With PBEsol ΔSCF on r2SCAN+rVV10 geometries, we obtain for a C atom (bonded to 3 H and C) of intact adsorbed EtCOOH on bare Ru(0001) (coverage 0.99 per nm²) (remark: its lab check passed, but had no case like this; the hole is probably overscreened in this small cell) a C 1s binding energy (referenced to the Fermi level, calibrated to one measured line) of 285.36 eV. Calculations on a C atom (in C6H17HfN2O2; bonded to 2 H, N and C; one of 2 alike) of the adsorbed product of the step O-Hf(NEtMe)3* + H2O2 → O-Hf(NEtMe)2(OOH)* + HNEtMe (earlier: Hf(NEtMe)4 binds at O-H and loses NEtMe as HNEtMe) on α-cristobalite SiO2(101) surface with 4.9 single silanol groups per nm² (coverage 0.61 per nm²) with r2SCAN ΔSCF on r2SCAN+rVV10 geometries (remark: its lab check passed, but had no case like this; the product may have lower forms) yield a C 1s binding energy (referenced to the vacuum level of the adsorbate-free surface, calibrated to one measured line) of 290.62 eV. With HSE06 ΔSCF on r2SCAN+rVV10 geometries, we obtain for a C atom (in C2H6In; bonded to 3 H and In; one of 2 alike) of reacted InMe3 (split into C2H6ClIn (with Cl from the slab, with no bond to the surface) and CH3 (on Si)) on Si(100)-(2×1) with two Cl atoms per dimer, one at each end (coverage 0.85 per nm²) (remark: its lab check passed, but had no case like this; other products may be lower) a C 1s binding energy (referenced to the vacuum level of the adsorbate-free surface, calibrated to one measured line) of 289.18 eV. With r2SCAN ΔSCF on r2SCAN+rVV10 geometries, we obtain for a C atom (bonded to O and 2 C) of intact adsorbed hexafluoroacetylacetone (enol) on pristine monoclinic HfO2(-111) (coverage 0.76 per nm²) (remark: its lab check passed, but had no case like this; at best metastable, as a reacted form is lower) a C 1s binding energy (referenced to the vacuum level of the adsorbate-free surface, calibrated to one measured line) of 292.25 eV. Calculations on a C atom (bonded to O and W; one of 5 alike) of intact adsorbed W(CO)6 on (110) surface of molybdenum with a 2×1 superstructure of oxygen in threefold hollows at half-monolayer coverage (coverage 0.89 per nm²) with r2SCAN ΔSCF on r2SCAN+rVV10 geometries (remark: its lab check passed, but had no case like this; at best metastable, as a reacted form is lower; a charge-transfer final state, so the main line may lie higher) yield a C 1s binding energy (referenced to the Fermi level, calibrated to one measured line) of 285.84 eV.